First-principles data

When the bromine–osmium neutral-atom pair in isolation (lowest state found, E(AB) − E(A) − E(B)) is calculated with scalar-relativistic Hartree-Fock (remark: not checked against measurements), the interaction energy (0.8 Å apart) is 555.4 eV, the interaction energy (0.9 Å apart) is 345.1 eV and the interaction energy (1 Å apart) is 218.1 eV. When one Kr atom in amorphous Si3N4 network (bottleneck of one cell, ring atoms: 5 Si and 5 N, center to nearest atom of unperturbed glass: 1.04 Å, shortest contact: 2.20 Å for Kr–Si) is calculated with r2SCAN+rVV10 (remark: not checked against measurements; a learned potential made the glass; bonds of the glass change), the barrier to permeation (highest point of the easiest path through the glass, relative to the free gas) is 9.01 eV, the barrier to diffusion (highest point of the easiest path through the glass, relative to the lowest site) is 6.84 eV and the zero-point correction to the barrier to permeation is 0.04 eV. We ran r2SCAN ΔSCF on r2SCAN+rVV10 geometries on a surface Hf atom (bonded to 6 O, and to N of the adsorbate; 1.5 Å below the adsorbate-free surface's top heavy atom; one of 2 alike) beside intact adsorbed SiH2(NHtBu)2 on hydroxylated m-HfO2(-111) with terminal and bridging OH coverages of 2.3 and 2.3 nm⁻² (adsorbed at a surface density of 0.76 × 10¹⁴ per cm²) (remark: its lab check passed, but had no case like this; its calibration, in a metal, may not carry over; less sure for a transition metal in a compound) and found that its core-level Hf 4f7/2 binding energy (from the vacuum level of the adsorbate-free surface, calibrated to one measured line) is 21.28 eV. We ran transition-state theory on r2SCAN+rVV10 (no better than guessing on published processes) on the initial uptake of HfCl4 after the inhibitor aniline (100 Pa; a full layer wherever it stays) on bare Mo(110) versus amorphous SiO2 with 4.1 OH per nm² (precursor at 10 Pa) (remark: this method missed its lab check on sticking probabilities; first steps on ideal surfaces, not a film's selectivity; one patch of a glass that a learned potential made; the limits are for a further step that takes 1 s or no time; the slab has a lower form; this approach missed its lab check on selectivity; uptake on Mo(110) may be too high) and found that its lower limit of log10 of the uptake rate on Mo(110) over that on SiO2 (150 °C) is -12.6, its lower limit of log10 of the uptake rate on Mo(110) over that on SiO2 (250 °C) is -13.5, its lower limit of log10 of the uptake rate on Mo(110) over that on SiO2 (350 °C) is -14.0, its upper limit of log10 of the uptake rate on Mo(110) over that on SiO2 (150 °C) is -10.3, its upper limit of log10 of the uptake rate on Mo(110) over that on SiO2 (250 °C) is -9.1 and its upper limit of log10 of the uptake rate on Mo(110) over that on SiO2 (350 °C) is -8.2. When an O atom (neighbours Ga at 1.90 Å (which has 4 O), Ga at 1.90 Å (4 O), Zn at 2.09 Å (4 O), Zn at 2.20 Å (5 O); 2.72 Å from the defect) at an O vacancy (charge +2; the missing O was bonded to 1 Ga and 3 Zn; nearest metals Zn at 2.1 Å, Zn at 2.6 Å, Zn at 2.7 Å, Ga at 2.9 Å and In at 3.5 Å) in amorphous form of InGaZnO4 (1 eV broadening, energies calibrated against the measured ZnO peak) is calculated with r2SCAN with a full core hole (remark: such values missed their lab check; a learned potential made the glass), the onset of the O K-edge absorption (where the cross-section reaches 0.25 Mb) is 531.82 eV, the centroid of the O K-edge absorption (over 528 to 548 eV) is 538.92 eV, the peak energy of the O K-edge absorption (1st of 3 peaks) is 535.3 eV, the peak energy of the O K-edge absorption (2nd of 3 peaks) is 538.4 eV and the peak energy of the O K-edge absorption (3rd of 3 peaks) is 543.1 eV. When the reaction SiH4* → SiH3* + H* on Mo(110) precovered with 5.3 Cl per nm² (1.12 nm² cell) is calculated with RPBE//rev-vdW-DF2 (remark: not checked against measurements; the layer rearranges into a higher form than its reference, and a lower one may exist; it may split as it lands), the reaction energy (each species adsorbed separately) is -0.53 eV. When on Ir(111), the step BH2OC(CH3)(CHC(CH3)(O))(a) → acac(a) + BH2(a) (acac: acetylacetonate) is calculated with RPBE//rev-vdW-DF2 (remark: not checked against measurements), the reaction energy (each species adsorbed separately) is 0.34 eV. When CH3C(O)2CHC(CH3)O on Ru(10-11) is calculated with RPBE//rev-vdW-DF2 (remark: the same calculation in rev-vdW-DF2 missed its lab check), the formation energy (against CH4(g), H2O(g) and H2(g)) is 6.33 eV. When the third intermediate in the aqueous cleavage of the Si-Sn bond of SiF3-SnH3 (a cluster model of SiGeSn) by F⁻ (3 further explicit waters, etchant at 1 mol/L, associative path; at this point: with the bond broken and a new group on the center) is calculated with B3LYP-D4/C-PCM, the Si-Sn distance (bond to the leaving group) is 6.465 Å, the Si-O distance (new bond) is 1.706 Å and the angle between the new bond and the bond to the leaving group is 12 degrees. When the reaction CH3(g) + H* → CH4(g) (abstraction by a radical) at a surface C atom on H-covered diamond(111) (0.88 nm² cell) is calculated with transition-state theory on ωB97M-V//r2SCAN+rVV10 with a CCSD(T) cluster correction (remark: r2SCAN+rVV10 missed its lab check on barriers), the log10 of the rate of crossing the barrier in s⁻¹ (from the gas at 1 Torr, per free site, 700 °C) is 1.6, the log10 of the rate of crossing the barrier in s⁻¹ (from the gas at 1 Torr, per free site, 900 °C) is 2.1 and the log10 of the rate of crossing the barrier in s⁻¹ (from the gas at 1 Torr, per free site, 1100 °C) is 2.4. When the gas-phase dissociative electron attachment e⁻ + InCl3(thf) → InCl2(thf)⁻ + Cl (thf: tetrahydrofuran) is calculated with ωB97M-V//ωB97X-D3(BJ) (remark: not checked against measurements), the thermochemical threshold energy at 0 K is 1.19 eV. We ran HSE06 (relaxed in HSE06) on the N_O defect in a-In-Ga-Zn-O with a cation ratio of In:Ga:Zn = 3:1:2 (O site coordinated by one Ga (1.88 Å), one Zn (1.98 Å) and two In (2.11, 2.27 Å) in the pristine host, Fermi level at CBM, relative to ½N2 and ½O2) (remark: a learned potential made the glass; not checked against measurements, and a related check on crystals missed; one site in one model; may include the glass's own relaxation; a lower form of another sort isn't counted) and found that its formation energy (charge 0) is 4.83 eV. When aqueous complex formation ([Pd(H2O)4]^2+ + SO4^2- = [Pd(SO4)(H2O)3] + H2O) (ligand, in any protonation state: sulfate) is calculated with LC-ωPBE-D3(BJ)/SMD//B3LYP-D4 with no outer waters (remark: the same calculation in ωB97M-V/SMD missed its lab check; the method's mean absolute error on like measurements is 8.8 log units), the log10 of the binding constant at 25 °C is 15.6. When a vacuum-separated HfO2 (001) slab containing 6 cation planes and constructed from the non-centrosymmetric orthorhombic structure (space group Pca2_1) (polar axis c, 1×2 cell, with 2 × (OH⁻ added on the positive face and H⁺ added on the negative face), doped with 1 La for Hf and 1 interstitial H per 52 Å² cell, dopants in the outermost cation layer at the polarization's positive face) is calculated with r2SCAN on r2SCAN+rVV10 geometries (remark: not checked against measurements; includes a lasting rearrangement of the host; sensitive to the arrangement of H), the change on doping in the vacuum-level step (polarization's positive face minus polarization's negative face) is -0.39 eV. We ran r2SCAN meta-GGA on hexagonal wurtzite GaN having Mg on 6.25% of its cation sites and compensating vacancies on 2.08% of its N sites (zero stress, one Ga45Mg3N47 special quasirandom structure (SQS)) (remark: not checked against measurements) and found that its static permittivity perpendicular to c (at fixed strain) is 9.63 and its static permittivity along c (at fixed strain) is 10.82. When the gas-phase dissociation SiCl(NHMe)⁺ → SiCl⁺ + NHMe is calculated with ωB97M-V//ωB97X-D3(BJ) (remark: not checked against measurements), the dissociation energy at 0 K is 2.65 eV. We ran rev-vdW-DF2 on splitting of chemisorbed SiClN(CH3)2 into adsorbed SiN(CH3)2 and a chlorine adatom on Si-terminated Mo5Si3(110) (remark: not checked against measurements) and found that its reaction energy (each species adsorbed separately) is -0.53 eV. When an unsupported (-201) thin film of β-phase (C2/m) Ga2O3 with a thickness of 6 cation layers (indices based on a 12.2 × 3.0 × 5.8 Å unit cell, 2×1 supercell, coverage of 2 H2O per 45 Å² on each side) is calculated with r2SCAN+rVV10 (remark: not checked against measurements; sensitive to the arrangement of H; the k-mesh can miss a band edge), the ionisation energy (mean of both faces) is 7.42 eV, the electron affinity (mean of both faces) is 4.71 eV and the calculated band gap (counting any surface states) is 2.71 eV. When the reaction Al(EtCp)Cl2* → Al(EtCp)Cl* + Cl* on Al/Co-terminated CoAl(110) is calculated with rev-vdW-DF2, the Al-Cl distance in the transition state (breaking bond) is 2.56 Å, the magnitude of the transition state's imaginary frequency (rigid slab) is 70 cm-1, the net Bader charge on the adsorbate in the transition state is -0.88 e and the zero-point correction to the forward barrier is -0.01 eV. When Cu self-diffusion along the coincidence interface of Cu(111) with bcc Ta(110) (matched at 14:10 surface cells, rotated by 10.2°, Ta strained by 3.1% and -2.7%) is calculated with DFT (PBEsol) (remark: the same calculation in r2SCAN missed its lab check; an idealized interface), the activation energy including any defect formation (along [-101]) is 1.26 eV, the activation energy including any defect formation (along [1-21]) is 1.26 eV and the activation energy in the easiest direction minus the bulk's is -0.81 eV. When gaseous AlH3(NHMe2) is calculated with PBE0-D3(BJ), the Al-H distance (centre to ligand) is 1.605 Å, the Al-N distance (centre to ligand) is 2.043 Å, the intrinsic atomic orbital charge on the central Al is 0.52 e and the Bader charge on the central Al is 2.27 e. When the first transition state in the aqueous cleavage of the Si-C bond of SiF3-CH3 (a cluster model of a low-k organosilicate) by two HF (3 further explicit waters, etchant at 1 mol/L, its parts already together, associative path; at this point: Si-F forms and H transfer) is calculated with ωB97M-V/SMD//B3LYP-D4, the Si-C Wiberg bond order (bond to the leaving group) is 0.83, the intrinsic atomic orbital charge on the central Si is 1.98 e, the intrinsic atomic orbital charge on the leaving C is -0.94 e and the Si-F Wiberg bond order (forming bond) is 0.17. We ran rev-vdW-DF2 on the transition state for diffusion of F into the Si-terminated C54-TiSi2(111) surface (axes a < b < c, the most weakly bound atom of an adsorbed layer of 10.3 F atoms/nm² (7 per cell), with the others left on the surface, between its most stable site up to 2.15 Å deep and that 2.15 to 4.3 Å deep) (remark: the clean surface is partly reconstructed; the layer reconstructs the surface, and other reconstructions may be lower; the saddle leads to a state with a displaced host atom) and found that its height of F above the clean surface's top atoms is -3.26 Å, its distance from F to the nearest Si is 2.01 Å, its distance from F to the nearest Ti is 2.08 Å, its distance from F to the nearest other F of the layer is 5.32 Å and its Bader charge of F is -0.92 e. When wurtzite Al0.75Sc0.25N with Mg on 4.17% of the cation sites and O on 4.17% of the anion sites (stress-free, one quasi-random Al34Sc12Mg2N46O2 cell) is calculated with DFT (PBEsol) (remark: the same calculation in r2SCAN+rVV10 missed its lab check), the optical permittivity perpendicular to c is 5.15 and the optical permittivity along c is 5.40.